Simulation summary

Task: estimate the r²SCAN+U result for the (101) surface plane of Cu$_3$SiO$_4$ (I-42m).
Answer: surface energy per unit area 0.76 J/m2

Q: What does DFT-r2SCAN give for the (101) surface plane of In$_2$SeS$_2$ (I4$_1$md) (remark: may be polar)?
A: The surface energy per unit area is 0.52 J/m2.

Task: estimate the DFT-r2SCAN result for the (101) surface plane of K$_2$ZnGeO$_4$ (Pca2$_1$).
Answer: surface energy per unit area 0.68 J/m2

Q: What does DFT-r2SCAN give for the (10-11) surface plane of TlY$_3$N$_2$ (P6$_3$/mmc)?
A: The surface energy per unit area is 1.24 J/m2.

Task: estimate the r²SCAN+rVV10 result for the (001) surface plane of NbWS$_4$ (Pm).
Answer: surface energy per unit area 0.21 J/m2

Task: estimate the r²SCAN+rVV10 result for the (110) surface of Cu2ZnSnTe3Se (P1).
Answer: surface energy per unit area 0.51 J/m2

Q: What does DFT-r2SCAN give for the (0001) surface of Hf6CO (P-31c)?
A: The surface energy per unit area is 1.95 J/m2.

Task: estimate the r²SCAN+rVV10 result for the (100) surface plane of Li$_2$SiO$_3$ (Cmc2$_1$).
Answer: surface energy per unit area 0.81 J/m2